SnSiO4 [No. 14]; DFT-PBEsol; V/N 9.8 Å3/atom
PbSi3Sn4 [No. 8]; vdW-DF-C09; V/N 30.2 Å3/atom
SnSi2O6 [C2]; rigid-ion Morse (force field); V/N 14.8 Å3/atom
PdCo3Si8 [No. 65]; MACE-MPA-0 (machine-learned potential); V/N 13.7 Å3/atom